Task: estimate the r2SCAN+rVV10 result for a free-standing (110) film of 8 cation layers cut from monoclinic (P21/c) Hf0.5Zr0.5O2 (Hf and Zr in alternate planes, with 1 × (O replaced by NH) on each face per 38 Å² cell) (remark: not checked against measurements; sensitive to the arrangement of H).
Answer: average nearest-neighbour bond length in cation plane 7 starting from the higher-vacuum-level face 2.135 angstrom and average nearest-neighbour bond length in cation plane 8 starting from the higher-vacuum-level face 2.083 angstrom

Q: What does r2SCAN+rVV10 give for a free-standing (100) film of 7 cation layers cut from monoclinic (P21/c) HfO2 (bare) (remark: not checked against measurements)?
A: The average nearest-neighbour bond length in cation plane 7 starting from the higher-vacuum-level face is 2.043 angstrom.